Calculated properties

compound & case & theory & new Cl–In bond length in the product [angstrom] \\
\hline
InF₃(011̄2) & ligand transfer F* + SiCl4 → Cl* + SiFCl3, which hands Cl to a top In atom (originally bonded to 6 F), 1.17 nm² slab cell & r²SCAN+rVV10 & 2.55 \\